Simulation summary

| Formula | Symmetry | System | Functional | Result |
|---|---|---|---|---|
| CoMnB2 | Pmn2_1, no. 31 | ε_[100] = +1%, uniaxial | GGA-PBEsol | calculated bandgap 0.0 eV |
| ScNbFe4 | P-6m2 | at 7.5 GPa | r²SCAN | D(E) averaged from about 0.4 eV below to about 0.4 eV above E_F 0.614 states/eV per atom; electron spin polarization in an energy window around E_F 5.41 %; largest on-site spin moment 2.319 Bohr magnetons |
| CO2 | P6_3/mmc, no. 194 | - | mBJ | calculated bandgap 4.8 eV |
| Cu5Ag3O4 | Cm, no. 8 | (001) in-plane biaxial strain of +1.5% | GGA-PBEsol | longest Ag–neighbour distance in the first coordination sphere 2.120 Å; out-of-plane strain ε_⊥ for the (001) orientation -2.435 % |